Relaxed structures from a DFT study of Si at the Σ3 (110) twist grain boundary in bcc W

They can include metastable forms and reference structures, such as a clean host or a free molecule. Learned potentials proposed many of the starting structures, and made any amorphous part.

A periodic cell (1 Si and 155 W atoms), relaxed in r2SCAN with the first 24 atoms held:
156
Lattice="7.7624 5.4888 0 -7.7624 5.4888 0 3.8812 0 29.2921" pbc="T T T"
W -5.166 3.671 -0.001
W 2.597 3.671 -0.001
W -2.597 4.562 -0.001
W 5.166 4.562 -0.001
W -5.166 6.416 -0.001
W 2.597 6.415 -0.001
W -2.597 7.307 -0.001
W 5.166 7.307 -0.001
W 2.596 1.818 26.904
W 5.167 3.67 26.904
W 2.596 4.563 26.904
W -2.595 6.415 26.904
W 5.167 6.415 26.904
W 2.596 7.307 26.904
W 5.167 9.159 26.904
W 2.596 10.052 26.904
W 0 2.744 26.976
W 0 5.489 26.976
W 7.762 5.489 26.976
W 0 8.233 26.976
W 3.881 2.744 29.216
W -3.881 5.489 29.216
W 3.881 5.489 29.216
W 3.881 8.233 29.216
W 1.291 1.829 2.209
W 3.882 2.745 2.226
W -1.29 3.661 2.209
W 1.291 4.574 2.209
W -3.881 5.489 2.225
W 3.881 5.489 2.226
W -1.29 6.405 2.209
W 6.472 6.405 2.209
W 1.291 7.319 2.209
W 3.882 8.233 2.226
W -1.29 9.149 2.209
W 1.291 10.063 2.209
W 0 2.745 4.446
W 0.001 5.49 4.446
W 7.763 5.49 4.445
W 0 8.234 4.446
W 2.586 3.662 4.451
W -2.585 4.573 4.451
W 5.177 4.573 4.451
W -5.176 6.407 4.451
W 2.586 6.407 4.451
W -2.585 7.317 4.451
W 5.177 7.317 4.451
W 2.586 9.152 4.451
W 1.293 1.833 6.691
W 3.882 2.746 6.693
W -1.291 3.659 6.692
W 1.292 4.578 6.691
W -3.88 5.491 6.692
W 3.882 5.491 6.692
W -1.291 6.403 6.692
W 6.471 6.403 6.692
W 1.293 7.323 6.691
W 3.882 8.235 6.692
W -1.291 9.148 6.692
W 1.292 10.067 6.692
W 0.001 2.748 8.938
W 2.586 3.663 8.933
W -2.584 4.575 8.933
W 5.178 4.575 8.933
W 0.001 5.491 8.939
W 7.763 5.492 8.937
W -5.176 6.408 8.933
W 2.586 6.408 8.933
W -2.584 7.319 8.933
W 5.177 7.319 8.933
W 0 8.235 8.938
W 2.587 9.153 8.933
W 1.291 1.833 11.175
W 3.882 2.748 11.16
W -1.289 3.663 11.175
W 6.473 3.662 11.174
W 1.293 4.577 11.179
W -3.879 5.495 11.157
W 3.881 5.49 11.156
W -1.291 6.406 11.179
W 6.473 6.408 11.172
W 1.291 7.32 11.175
W 3.882 8.237 11.157
W 1.291 10.064 11.172
W 2.604 0.927 13.375
W 2.591 3.672 13.397
W -2.591 4.561 13.389
W 5.16 4.571 13.375
W 2.592 6.425 13.389
W -2.589 7.315 13.398
W 5.167 7.308 13.381
W 2.598 9.168 13.382
W 0.003 2.749 13.461
W 0.001 5.49 13.46
W 7.764 5.49 13.455
W 0 8.231 13.461
W 3.881 2.742 15.683
W -3.883 5.482 15.692
W 3.883 5.489 15.692
W 3.881 8.23 15.685
W 1.288 0.918 15.759
W 1.272 3.694 15.8
W -1.292 4.563 15.771
W 6.475 4.559 15.759
W 1.292 6.404 15.77
W -1.271 7.272 15.801
W 6.48 7.306 15.765
W 1.282 9.149 15.766
W 2.593 1.825 17.969
W -0.008 2.732 17.992
W -2.58 3.663 17.972
W 5.17 3.657 17.97
W 2.603 4.568 17.976
Si 0 5.485 17.973
W 7.762 5.485 17.985
W -2.603 6.403 17.977
W 5.173 6.396 17.969
W 2.58 7.308 17.971
W 0.008 8.238 17.993
W 2.59 10.063 17.968
W 3.88 2.741 20.21
W 1.284 3.671 20.185
W -1.3 4.573 20.213
W 6.465 4.572 20.21
W -3.882 5.486 20.204
W 3.88 5.485 20.204
W 1.299 6.397 20.213
W 9.059 6.399 20.209
W -1.286 7.301 20.186
W 6.467 7.311 20.208
W 3.88 8.23 20.204
W 1.294 9.149 20.208
W 2.583 1.832 22.442
W 5.179 3.654 22.441
W -2.588 6.407 22.45
W 5.174 6.405 22.447
W 2.585 7.315 22.44
W 5.178 9.148 22.44
W 2.589 10.057 22.448
W 0.001 2.741 22.455
W 2.588 4.567 22.451
W 0 5.487 22.45
W 7.763 5.487 22.455
W 0 8.233 22.455
W 3.881 2.743 24.675
W 1.289 3.657 24.692
W -1.291 4.573 24.688
W 6.47 4.573 24.691
W -3.88 5.486 24.67
W 3.879 5.487 24.67
W 1.29 6.402 24.689
W 9.053 6.401 24.691
W -1.29 7.317 24.691
W 6.47 7.319 24.689
W 3.881 8.231 24.681
W 1.291 9.144 24.689

A periodic cell (1 Si and 156 W atoms), relaxed in r2SCAN with the first 24 atoms held:
157
Lattice="7.7624 5.4888 0 -7.7624 5.4888 0 3.8812 0 29.2921" pbc="T T T"
W -5.166 3.671 -0.001
W 2.597 3.671 -0.001
W -2.597 4.562 -0.001
W 5.166 4.562 -0.001
W -5.166 6.416 -0.001
W 2.597 6.415 -0.001
W -2.597 7.307 -0.001
W 5.166 7.307 -0.001
W 2.596 1.818 26.904
W 5.167 3.67 26.904
W 2.596 4.563 26.904
W -2.595 6.415 26.904
W 5.167 6.415 26.904
W 2.596 7.307 26.904
W 5.167 9.159 26.904
W 2.596 10.052 26.904
W 0 2.744 26.976
W 0 5.489 26.976
W 7.762 5.489 26.976
W 0 8.233 26.976
W 3.881 2.744 29.216
W -3.881 5.489 29.216
W 3.881 5.489 29.216
W 3.881 8.233 29.216
W 1.284 1.843 2.196
W 3.875 2.757 2.213
W -1.297 3.673 2.196
W 1.285 4.587 2.196
W -3.887 5.502 2.214
W 3.875 5.502 2.212
W -1.297 6.418 2.197
W 6.467 6.418 2.196
W 1.285 7.332 2.196
W 3.875 8.247 2.213
W -1.297 9.162 2.196
W 1.285 10.076 2.196
W -0.011 2.77 4.422
W 2.573 3.688 4.426
W -2.596 4.597 4.429
W 5.166 4.597 4.425
W -0.011 5.514 4.422
W 7.753 5.513 4.42
W -5.188 6.431 4.427
W 2.572 6.433 4.426
W -2.596 7.34 4.427
W 5.165 7.343 4.427
W -0.009 8.257 4.42
W 2.575 9.176 4.427
W -1.305 9.18 6.649
W 1.275 1.869 6.654
W 3.861 2.779 6.653
W -1.306 3.7 6.661
W 1.274 4.616 6.661
W -3.9 5.522 6.66
W 3.859 5.531 6.65
W -1.307 6.437 6.661
W 6.456 6.445 6.654
W 1.276 7.358 6.662
W 3.865 8.273 6.663
W 1.276 10.101 6.66
W 5.148 4.626 8.836
W -0.019 2.799 8.898
W 2.556 3.707 8.879
W -2.606 4.621 8.9
W -0.017 5.544 8.912
W 7.745 5.545 8.879
W -5.199 6.449 8.893
W 2.558 6.462 8.899
W -2.614 7.353 8.875
W 5.159 7.379 8.882
W -0.014 8.276 8.892
W 2.563 9.195 8.906
W 6.386 3.75 10.999
W 3.889 5.526 11.032
W 1.267 1.892 11.121
W 3.839 2.795 11.097
W -1.303 3.733 11.131
W 1.276 4.637 11.146
W -3.908 5.54 11.106
W -1.323 6.472 11.136
W 6.458 6.48 11.115
W 3.865 8.285 11.128
W 1.254 10.125 11.135
W 1.26 7.383 11.2
W -0.465 8.607 13.242
W 5.13 4.63 13.344
W 2.883 6.263 13.267
W -2.699 7.317 13.346
W 2.617 9.284 13.32
W 2.567 0.987 13.356
W -0.006 2.833 13.427
W 2.574 3.655 13.37
W -2.599 4.63 13.365
W -0.017 5.526 13.426
W 7.753 5.682 13.428
W 5.221 7.415 13.36
Si 1.234 7.515 14.185
W 3.916 2.69 15.7
W -3.873 5.443 15.69
W 3.934 5.407 15.749
W -1.217 7.269 15.719
W 3.849 8.164 15.676
W 1.291 0.901 15.769
W 1.305 3.565 15.779
W -1.272 4.51 15.761
W 6.478 4.545 15.782
W 6.475 7.269 15.784
W 1.266 9.215 15.853
W 1.368 6.172 16.025
W 2.615 1.783 17.99
W 0.008 2.692 18.014
W -2.59 3.613 17.975
W 5.202 3.602 17.993
W 2.633 4.496 18.04
W 7.769 5.453 18.023
W -2.565 6.362 17.969
W 5.186 6.364 18.007
W 2.618 7.289 18.037
W 0.017 8.177 18.012
W 2.609 10.035 18.003
W -0.013 5.408 18.06
W 3.9 2.699 20.233
W 1.306 3.617 20.242
W -1.295 4.533 20.24
W 6.482 4.533 20.232
W -3.869 5.455 20.224
W 3.897 5.45 20.235
W 9.067 6.369 20.233
W -1.283 7.277 20.234
W 6.475 7.282 20.236
W 3.895 8.205 20.235
W 1.304 9.115 20.238
W 1.307 6.365 20.251
W 2.596 1.802 22.468
W 0.007 2.719 22.476
W 5.185 3.638 22.47
W 2.596 4.546 22.471
W 0.007 5.462 22.48
W 7.77 5.466 22.475
W -2.578 6.381 22.469
W 5.184 6.38 22.471
W 2.595 7.293 22.473
W 0.007 8.209 22.476
W 5.182 9.126 22.471
W 2.594 10.039 22.469
W 3.885 2.731 24.687
W 1.294 3.644 24.705
W -1.287 4.562 24.705
W 6.476 4.561 24.704
W -3.878 5.476 24.687
W 3.885 5.475 24.688
W 1.294 6.389 24.704
W 9.056 6.39 24.704
W -1.287 7.306 24.704
W 6.475 7.306 24.704
W 3.884 8.22 24.688
W 1.293 9.135 24.703

A slab (1 Si and 155 W atoms), relaxed in r2SCAN with the first 24 atoms held:
156
Lattice="7.7624 5.4888 0 -7.7624 5.4888 0 0 0 39.82" pbc="T T F"
W -2.598 3.663 17.594
W 5.164 3.663 17.594
W -5.17 4.555 17.593
W 2.593 4.555 17.593
W -2.598 6.408 17.594
W 5.164 6.408 17.594
W -5.17 7.3 17.593
W 2.593 7.3 17.593
W -0.002 2.742 17.668
W -0.002 5.487 17.668
W 7.76 5.487 17.668
W -0.002 8.232 17.668
W -3.881 2.756 19.908
W 3.881 2.756 19.908
W -3.881 5.501 19.908
W 3.881 5.501 19.908
W -1.286 0.94 19.982
W 1.285 1.84 19.981
W -1.286 3.684 19.982
W -6.478 4.585 19.981
W 1.285 4.584 19.981
W -1.286 6.429 19.982
W 1.285 7.329 19.981
W -1.286 9.174 19.982
W -1.291 1.812 6.487
W 1.297 3.669 6.506
W -1.295 4.573 6.507
W 6.461 4.572 6.496
W -3.891 5.494 6.487
W 3.872 5.481 6.506
W -6.472 6.399 6.472
Si 1.292 6.398 6.451
W -1.29 7.314 6.507
W -3.881 8.224 6.496
W 3.875 8.223 6.507
W 1.285 9.127 6.506
W 2.582 1.826 8.642
W 0.001 2.731 8.643
W -2.59 3.654 8.641
W -5.182 4.577 8.643
W 2.568 4.594 8.644
W 0.012 8.203 8.645
W -2.591 9.143 8.649
W -0.001 10.97 8.641
W -0.01 5.478 8.681
W -2.594 6.402 8.65
W 5.175 6.394 8.65
W 2.591 7.319 8.681
W -1.297 1.826 10.896
W 3.874 2.745 10.892
W 1.29 3.648 10.903
W -1.297 4.566 10.902
W -3.883 5.482 10.897
W 3.881 5.481 10.905
W -6.473 6.396 10.898
W 1.289 6.397 10.914
W -1.299 7.317 10.904
W 3.879 8.231 10.901
W 1.289 9.144 10.903
W -1.292 10.053 10.891
W -0.004 2.739 13.146
W -2.589 3.656 13.145
W -5.179 4.565 13.139
W 2.583 4.566 13.142
W -0.003 5.484 13.147
W -2.589 6.399 13.138
W 5.173 6.402 13.137
W -5.179 7.309 13.138
W 2.582 7.309 13.142
W -0.004 8.228 13.147
W -2.589 9.145 13.141
W -0.004 10.973 13.143
W -1.293 1.822 15.386
W 1.287 3.654 15.383
W -1.295 4.567 15.383
W -3.885 5.484 15.371
W 3.879 5.483 15.368
W -6.475 6.398 15.383
W 1.287 6.398 15.384
W -1.294 7.312 15.383
W -3.884 8.227 15.367
W 3.879 8.227 15.367
W 1.288 9.143 15.382
W -1.294 10.057 15.383
W -0.001 0.017 22.208
W -2.591 1.845 22.192
W -0.001 2.762 22.207
W -5.173 3.676 22.192
W 2.59 3.676 22.192
W -2.591 4.589 22.192
W 5.171 4.589 22.192
W -0.001 5.506 22.208
W -5.173 6.421 22.192
W 2.59 6.421 22.192
W -2.591 7.333 22.192
W -0.001 8.25 22.207
W -1.295 0.933 24.432
W 1.295 1.844 24.432
W -3.882 2.761 24.425
W 3.881 2.761 24.425
W -1.295 3.677 24.432
W -6.468 4.588 24.432
W 1.295 4.588 24.432
W -3.882 5.505 24.425
W 3.881 5.505 24.425
W -1.295 6.422 24.432
W 1.295 7.333 24.432
W -1.295 9.166 24.432
W 0 0.016 26.672
W -2.589 1.847 26.671
W 0 2.761 26.672
W -5.174 3.674 26.671
W 2.589 3.674 26.671
W -2.589 4.591 26.671
W 5.174 4.591 26.671
W 0 5.505 26.672
W -5.174 6.419 26.671
W 2.589 6.419 26.671
W -2.589 7.335 26.671
W 0 8.249 26.672
W -1.293 0.931 28.911
W 1.294 1.846 28.912
W -3.881 2.76 28.911
W 3.882 2.76 28.911
W -1.293 3.675 28.912
W -6.468 4.59 28.912
W 1.294 4.59 28.912
W -3.881 5.505 28.911
W 3.882 5.505 28.911
W -1.293 6.419 28.912
W 1.294 7.334 28.912
W -1.293 9.164 28.912
W 0.001 0.016 31.16
W -2.587 1.845 31.159
W 0.001 2.76 31.16
W -5.174 3.675 31.16
W 2.588 3.675 31.16
W -2.587 4.59 31.159
W 5.175 4.59 31.159
W 0.001 5.505 31.16
W -5.174 6.42 31.159
W 2.588 6.42 31.159
W -2.587 7.334 31.159
W 0.001 8.249 31.16
W -1.293 0.931 33.32
W 1.295 1.845 33.32
W -3.88 2.76 33.321
W 3.882 2.76 33.321
W -1.293 3.675 33.32
W -6.467 4.589 33.32
W 1.295 4.589 33.32
W -3.88 5.505 33.321
W 3.882 5.505 33.321
W -1.293 6.42 33.32
W 1.295 7.333 33.32
W -1.293 9.164 33.32

A slab (1 Si and 156 W atoms), relaxed in r2SCAN with the first 24 atoms held:
157
Lattice="7.7624 5.4888 0 -7.7624 5.4888 0 0 0 39.82" pbc="T T F"
W -2.598 3.663 17.594
W 5.164 3.663 17.594
W -5.17 4.555 17.593
W 2.593 4.555 17.593
W -2.598 6.408 17.594
W 5.164 6.408 17.594
W -5.17 7.3 17.593
W 2.593 7.3 17.593
W -0.002 2.742 17.668
W -0.002 5.487 17.668
W 7.76 5.487 17.668
W -0.002 8.232 17.668
W -3.881 2.756 19.908
W 3.881 2.756 19.908
W -3.881 5.501 19.908
W 3.881 5.501 19.908
W -1.286 0.94 19.982
W 1.285 1.84 19.981
W -1.286 3.684 19.982
W -6.478 4.585 19.981
W 1.285 4.584 19.981
W -1.286 6.429 19.982
W 1.285 7.329 19.981
W -1.286 9.174 19.982
W -1.297 1.82 6.492
W 1.292 3.652 6.492
W -1.297 4.564 6.492
W -3.883 5.481 6.491
W 3.879 5.481 6.491
W -6.47 6.396 6.492
W 1.292 6.396 6.492
W -1.297 7.309 6.492
W -3.883 8.225 6.491
W 3.879 8.225 6.491
W 1.292 9.141 6.492
W -1.297 10.053 6.492
W -2.59 3.651 8.65
W -5.178 4.566 8.65
W 2.585 4.566 8.65
W -2.59 6.395 8.65
W 5.173 6.395 8.65
W -5.178 7.31 8.65
W 2.585 7.31 8.65
W -2.59 9.14 8.65
W -0.002 2.736 8.65
W -0.002 5.481 8.65
W -0.002 8.225 8.65
W -0.002 10.97 8.65
W -1.295 1.823 10.9
W 1.29 3.65 10.9
W -1.295 4.568 10.9
W -3.884 5.481 10.901
W 3.879 5.481 10.901
W -6.472 6.394 10.9
W 1.29 6.394 10.9
W -1.295 7.312 10.9
W -3.884 8.225 10.901
W 3.879 8.225 10.901
W 1.29 9.139 10.9
W -1.295 10.057 10.9
W -0.003 2.737 13.146
W -2.588 3.655 13.141
W -5.179 4.564 13.141
W 2.583 4.564 13.141
W -0.003 5.481 13.146
W -2.588 6.399 13.141
W 5.174 6.399 13.141
W -5.179 7.309 13.141
W 2.583 7.308 13.141
W -0.003 8.226 13.146
W -2.588 9.143 13.141
W -0.003 10.97 13.146
W -1.293 1.823 15.384
W 1.288 3.653 15.384
W -1.293 4.567 15.384
W -3.884 5.481 15.369
W 3.878 5.481 15.369
W -6.475 6.397 15.384
W 1.287 6.397 15.384
W -1.293 7.312 15.384
W -3.884 8.226 15.369
W 3.878 8.226 15.369
W 1.287 9.142 15.384
W -1.293 10.056 15.384
W -0.003 0.018 22.207
W -2.593 1.846 22.191
W -0.003 2.762 22.207
W -5.175 3.677 22.192
W 2.588 3.677 22.191
W -2.593 4.59 22.192
W 5.169 4.59 22.192
W -0.002 5.507 22.207
W -5.175 6.421 22.192
W 2.588 6.421 22.192
W -2.593 7.335 22.192
W -0.003 8.251 22.207
W -1.3 0.935 24.431
W 1.291 1.845 24.431
W -3.886 2.763 24.425
W 3.877 2.762 24.425
W -1.299 3.679 24.431
W -6.472 4.59 24.432
W 1.291 4.59 24.431
W -3.886 5.507 24.425
W 3.877 5.507 24.422
W -1.299 6.424 24.432
W 1.291 7.335 24.432
W -1.3 9.168 24.432
W -0.005 0.019 26.674
W -2.595 1.849 26.671
W -0.006 2.763 26.671
W -5.181 3.678 26.672
W 2.583 3.677 26.671
W -2.595 4.595 26.672
W 5.17 4.593 26.67
W -0.007 5.507 26.674
W -5.179 6.42 26.671
W 2.581 6.422 26.67
W -2.594 7.337 26.673
W -0.006 8.252 26.672
W -1.297 0.935 28.909
W 1.287 1.848 28.913
W -3.887 2.769 28.91
W 3.873 2.757 28.91
W -1.301 3.679 28.913
W -6.476 4.592 28.916
W 1.283 4.592 28.909
W -3.888 5.508 28.913
W 3.874 5.508 28.908
W -1.3 6.424 28.916
W 1.286 7.34 28.911
W -1.3 9.165 28.911
W 5.154 4.602 31.135
W 2.592 6.414 31.135
W -0.013 0.017 31.166
W -2.59 1.859 31.157
W -0.008 2.764 31.155
W -5.181 3.676 31.168
W 2.574 3.668 31.157
W -2.591 4.607 31.165
W -0.003 5.51 31.166
W -5.188 6.41 31.165
W -2.598 7.34 31.168
W -0.008 8.253 31.16
W -1.302 0.959 33.316
W 1.276 1.821 33.318
W -3.87 2.777 33.315
W 3.852 2.752 33.315
W -1.294 3.707 33.318
W 1.284 4.569 33.316
W -3.89 5.509 33.326
W 3.872 5.509 33.289
W 1.349 7.289 33.333
W -1.366 9.217 33.333
W -1.286 6.448 33.394
W 1.268 10.058 33.394
Si -0.008 8.254 35.111
